Within DFT (r2SCAN), the (010) surface of PdNiSi2 in Pmn21 (5.4 Å film) is found to have an E_vac − E_F of 4.98 eV.

tetragonal C3 Hf2 Ta1 (001) in I4/mmm (20.4 Å film) was studied in DFT (PBE), where its E_vac − E_F equals 3.59 eV.

The (11-20) surface of GeSiCSn in R3m (5.6 Å film) was studied in DFT (PBEsol), where its E_vac − E_F equals 4.84 eV.

Within optB88-vdW, orthorhombic Mo1 N2 Ti3 (010) in Imm2 (8.3 Å film) is found to have an E_vac − E_F of 3.66 eV.